DFT results

LDA predicts that SnSi7C8 (Cm) (+1.5% shear strain between [001] and [010]) has a directional harmonic mean hole mass ⟨1/mh*⟩⁻¹ of 0.719 mₑ, a strain energy of 1.366 meV atom⁻¹ and a shearing stress of 2.736 GPa.

PBEsol gives Be2AlN2Cl (P-6m2) (remark: doubtful) a directional harmonic mean hole mass ⟨1/mh*⟩⁻¹ of 0.718 mₑ.

r2SCAN+D3(BJ) predicts that ordered MoS0.5Se1.5 (P-3m1) (+1.5% biaxial strain in (0001), no Poisson relaxation) has a directional harmonic mean hole mass ⟨1/mh*⟩⁻¹ of 0.901 mₑ.

PBEsol gives Li2NbBiO6 (R-3) ([0001] axis strained uniaxially by +0.75%) a directional harmonic mean hole mass ⟨1/mh*⟩⁻¹ of 2.047 mₑ, a strain energy of 0.251 meV atom⁻¹ and a uniaxial normal stress (compression negative) of 1.111 GPa.

PBEsol gives SnGeSi10 (Cm) (-1% biaxial strain parallel to (100)) a directional harmonic mean hole mass ⟨1/mh*⟩⁻¹ of 0.201 mₑ.

PBEsol predicts that Sr3Ti2SnO9 (P4/mmm) (remark: doubtful) has a directional harmonic mean hole mass ⟨1/mh*⟩⁻¹ of 1.157 mₑ.

LDA gives In2Ga5N7 (I-4m2) a directional harmonic mean hole mass ⟨1/mh*⟩⁻¹ of 0.278 mₑ.

r2SCAN+D3(BJ) predicts that WMo3S6Se2 (Cm) has a directional harmonic mean hole mass ⟨1/mh*⟩⁻¹ of 0.777 mₑ.

r²SCAN gives Si3GeO8 (Pmmm) (+1.5% uniaxial strain along [100], other dimensions held) a directional harmonic mean hole mass ⟨1/mh*⟩⁻¹ of 1.260 mₑ, a strain energy of 3.623 meV atom⁻¹ and a uniaxial normal stress (compression negative) of 10.11 GPa.

RPBE predicts that a 2D sheet of ordered Mo0.5W0.5S2 (uniaxial strain εyy = +4.5%, y in-plane and ⊥ shortest lattice vector) has a directional harmonic mean hole mass ⟨1/mh*⟩⁻¹ of 1.815 mₑ, a strain energy of 21.05 meV atom⁻¹ and a uniaxial stress as force per unit width (positive for tension) of 4.946 N/m.

mBJ gives HfSi3C4 (P3m1) (external pressure of 1.5 GPa) a directional harmonic mean hole mass ⟨1/mh*⟩⁻¹ of 0.504 mₑ.

PBE gives LaLuAl2O6 (I-42m) ([001] axis strained uniaxially by +1.2%) a directional harmonic mean hole mass ⟨1/mh*⟩⁻¹ of 0.982 mₑ, a strain energy of 1.226 meV atom⁻¹ and a uniaxial normal stress (compression negative) of 3.210 GPa.